Formula, Space group, Theory, Polycrystalline shear modulus in the Voigt-Reuss-Hill approximation [GPa], Hill-averaged Young's modulus [GPa], C11 [GPa], C12 [GPa], C13 [GPa], C33 [GPa]
AlLuO₆ScY, "R3, No. 146", MACE-MPA-0 (machine-learned potential), 77.19, 200.8, 302.3, 144.2, 103.3, 230.3